DFT results

* WTiSi2 in P4mm, tetragonal: DFT-PBEsol near-Fermi-level density of states (DOS, window half-width ≈ 0.2 eV) 0.456 states/eV per atom, mean Fermi speed 5.348 10⁵ m/s, arithmetic mean of the Voigt and Reuss shear moduli 122.8 GPa, VRH Young's modulus 305.0 GPa, stiffness matrix element C11 310.8 GPa, stiffness matrix element C12 111.4 GPa
* Sc2AsTe in P6_3/mmc, hexagonal, -3% (0001) biaxial strain: optB88-vdW near-Fermi-level density of states (DOS, window half-width ≈ 0.2 eV) 0.542 states/eV per atom, strain energy 17.79 meV/atom, mean in-plane stress σ∥ (positive = tensile) -4.305 GPa
* BaPt2Ga2 in I4/mmm, tetragonal, with the lattice vectors of BaAu2Ga2: DFT-HSE06 near-Fermi-level density of states (DOS, window half-width ≈ 0.2 eV) 0.462 states/eV per atom
* Mo2CoP in Amm2, orthorhombic: DFT-HSE06 near-Fermi-level density of states (DOS, window half-width ≈ 0.2 eV) 0.140 states/eV per atom
* Al2ScZn in F-43m, cubic, with the lattice vectors of Mg2ScZn: HISS+SOC (remark: doubtful) near-Fermi-level density of states (DOS, window half-width ≈ 0.2 eV) 0.706 states/eV per atom, mean Fermi speed 6.697 10⁵ m/s
* ZrGaAl2 in I4/mmm: optB88-vdW near-Fermi-level density of states (DOS, window half-width ≈ 0.2 eV) 0.316 states/eV per atom, mean Fermi speed 6.661 10⁵ m/s
* ZrTaGe2Si2 in C2/m, monoclinic: DFT-r2SCAN near-Fermi-level density of states (DOS, window half-width ≈ 0.2 eV) 0.417 states/eV per atom, intraband plasma frequency ωp (isotropic average) 5.204 eV, product of resistivity and electron mean free path, averaged over directions 12.56 10⁻¹⁶ Ω m²
* ordered Mg0.2Zn0.8Te in R-3m, rhombohedral: DFT-PBEsol near-Fermi-level density of states (DOS, window half-width ≈ 0.2 eV) 0.375 states/eV per atom
* Ca2CuO3 in Immm, -3% uniaxial strain along [100]: HSEsol near-Fermi-level density of states (DOS, window half-width ≈ 0.2 eV) 0.084 states/eV per atom, strain energy 6.750 meV/atom, tension-positive uniaxial stress -6.101 GPa
* LaAuGa2 in R-3m: r2SCAN+SOC near-Fermi-level density of states (DOS, window half-width ≈ 0.2 eV) 0.430 states/eV per atom, mean Fermi speed 5.932 10⁵ m/s
* NiAs-type AlAs in P63/mmc: SCAN near-Fermi-level density of states (DOS, window half-width ≈ 0.2 eV) 0.155 states/eV per atom, mean Fermi speed 7.434 10⁵ m/s
* PbBeSnTe3 in Imm2, orthorhombic: MVS near-Fermi-level density of states (DOS, window half-width ≈ 0.2 eV) 0.107 states/eV per atom
* ZrAgAl in I4mm, tetragonal: r2SCAN+D3(BJ)-ATM near-Fermi-level density of states (DOS, window half-width ≈ 0.2 eV) 0.429 states/eV per atom, mean Fermi speed 4.907 10⁵ m/s, intraband plasma frequency ωp (isotropic average) 4.222 eV, free-carrier plasma energy in the ab plane 4.407 eV, c-axis Drude plasma frequency 3.825 eV, product of resistivity and electron mean free path, averaged over directions 15.99 10⁻¹⁶ Ω m²
* Mo2GaC MAX phase in P63/mmc: TPSS near-Fermi-level density of states (DOS, window half-width ≈ 0.2 eV) 0.578 states/eV per atom, energy per atom referenced to the R3m structure -0.17 meV/atom
* LaRhNiGa2 in I-4m2, tetragonal, with the lattice vectors of SrRhNiGa2: DFT-r2SCAN near-Fermi-level density of states (DOS, window half-width ≈ 0.2 eV) 0.640 states/eV per atom, intraband plasma frequency ωp (isotropic average) 4.255 eV, free-carrier plasma energy in the ab plane 3.421 eV, c-axis Drude plasma frequency 5.559 eV, product of resistivity and electron mean free path, averaged over directions 13.32 10⁻¹⁶ Ω m², basal-plane ρλ 18.39 10⁻¹⁶ Ω m²
* molybdenum phosphide in Cmcm, orthorhombic: r2SCAN+SOC near-Fermi-level density of states (DOS, window half-width ≈ 0.2 eV) 0.554 states/eV per atom, mean Fermi speed 5.262 10⁵ m/s